First-principles data

According to HSE06 + SOC, the GaAs0.5625P0.3125Sb0.125–Al0.5625Ga0.4375As0.9375P0.0625 heterointerface on GaAs(001) has an electron barrier from the first layer into the second of 0.159 eV, a hole barrier from the first layer into the second of 0.443 eV, a calculated first layer's gap of 1.354 eV and a calculated second layer's gap of 1.956 eV.